[DFT (PBEsol)] GaAl3N4 in Cm, -1% biaxial strain in the (001) plane: harmonic mean of the directional hole effective masses = 0.679 m₀, elastic strain energy = 2.684 meV per atom, average of the two in-plane principal stresses (tension taken as positive) = -3.950 GPa
[PW91] Pb2SbCl in P4/mmm, #123: theoretical band-gap energy = 0.0 eV